DFT results

AuIn [P21/m] by DFT-HSE06 → mean density of states in a window of roughly ±0.2 eV centred on E_F 0.248 states/eV per atom
Al₆Nb [C2/m, No. 12] by DFT-HSE06 → mean density of states in a window of roughly ±0.2 eV centred on E_F 0.319 states/eV per atom
BaCu2Ga [R-3m] by DFT-HSE06 → mean density of states in a window of roughly ±0.2 eV centred on E_F 0.367 states/eV per atom, mean Fermi velocity ⟨v_F⟩ 7.546 10⁵ m/s
AgAuGa₄Pt₂ [Pm, No. 6], -1% (010) biaxial strain by HISS+SOC → mean density of states in a window of roughly ±0.2 eV centred on E_F 0.209 states/eV per atom
LaSn₂Ta₂ [I4/mmm, No. 139], constrained to the LaTa₂Ge₂ lattice by DFT-PBEsol → mean density of states in a window of roughly ±0.2 eV centred on E_F 0.344 states/eV per atom
Sn4SiC3 [R3m] by DFT-PBEsol → mean density of states in a window of roughly ±0.2 eV centred on E_F 0.322 states/eV per atom
Al₂As₂NSb [Imm2, No. 44], constrained to the SbGa₂NAs₂ lattice by DFT-PBEsol → mean density of states in a window of roughly ±0.2 eV centred on E_F 0.305 states/eV per atom
SrLi2Pd [Cmcm] by DFT-PBEsol → mean density of states in a window of roughly ±0.2 eV centred on E_F 0.384 states/eV per atom, Hill shear modulus 13.89 GPa, VRH Young's modulus 35.82 GPa, Voigt-Reuss-Hill Poisson ratio ν_VRH 0.289, v_L (polycrystal) 3.514 km s⁻¹, v_t (polycrystal) 1.914 km s⁻¹